ZrNiCuAl (P-6m2), (11-20) surface, 10.3 Å film; DFT (r2SCAN); DOS near EF (about ±0.2 eV) 0.680 states/eV per atom
ScRu2CoGa4 (R-3m); DFT (r2SCAN); DOS near EF (about ±0.2 eV) 0.318 states/eV per atom
CaLaZn (I4mm), (110) surface, 12.7 Å film; hybrid DFT (HSE06); DOS near EF (about ±0.2 eV) 0.777 states/eV per atom
tetragonal Sc2PdAg (P4/mmm); DFT (LDA); DOS near EF (about ±0.2 eV) 0.892 states/eV per atom; ⟨vF⟩ 4.313 10⁵ m/s
orthorhombic Hf2MoPtSi2 (Pmn21), (110) slab, 9.7 Å thick film; r²SCAN+rVV10; DOS near EF (about ±0.2 eV) 0.693 states/eV per atom
tetragonal Sc5CoAg4 (P4/mmm); hybrid DFT (HSE06); DOS near EF (about ±0.2 eV) 0.547 states/eV per atom; spin polarization P close to the Fermi level 5.90 %; maximum site-projected spin moment 1.704 μB
HfTa4C5 (I4/m), (110) surface, 10.0 Å film; hybrid DFT (HSE06); DOS near EF (about ±0.2 eV) 0.277 states/eV per atom
tetragonal Ti2VSi2 (P4/mbm), (100) slab, 12.9 Å thick film; DFT (LDA); DOS near EF (about ±0.2 eV) 0.932 states/eV per atom; spin polarization P close to the Fermi level -0.92 %; maximum site-projected spin moment 0.414 μB
tetragonal TiPtAu (P4/nmm); DFT-PBEsol; DOS near EF (about ±0.2 eV) 0.426 states/eV per atom; isotropic shear modulus μ (Hill approximation) 51.82 GPa; Young's modulus (Voigt–Reuss–Hill average) 143.1 GPa; stiffness matrix element C11 226.7 GPa; stiffness matrix element C12 213.2 GPa; stiffness matrix element C13 148.4 GPa
Ni3Sn (P63/mmc), (10-10) surface, 4.5 Å film; HSE03; DOS near EF (about ±0.2 eV) 0.671 states/eV per atom
LaIr4Ge6 (I-42m), (001) surface, 4.5 Å film; DFT (LDA); DOS near EF (about ±0.2 eV) 0.471 states/eV per atom
Ca2Ir2Ni (Immm), (100) surface, 4.3 Å film; DFT (r2SCAN) (remark: doubtful: the average over energy may be far from the value at the Fermi level itself, and can even change the other way); DOS near EF (about ±0.2 eV) 0.978 states/eV per atom
tetragonal Y4Ru3Ni (I4/mmm), (100) slab, 11.9 Å thick film; HISS; DOS near EF (about ±0.2 eV) 0.441 states/eV per atom
ScPtPdZn (I-4m2), (100) surface, 8.2 Å film; DFT-PBEsol; DOS near EF (about ±0.2 eV) 0.586 states/eV per atom
hexagonal CaPtP (P63/mmc); hybrid DFT (HSE06); DOS near EF (about ±0.2 eV) 0.383 states/eV per atom
rhombohedral Zr3NbC2N2 (R-3m), (11-20) slab, 6.4 Å thick film; hybrid DFT (HSE06); DOS near EF (about ±0.2 eV) 0.357 states/eV per atom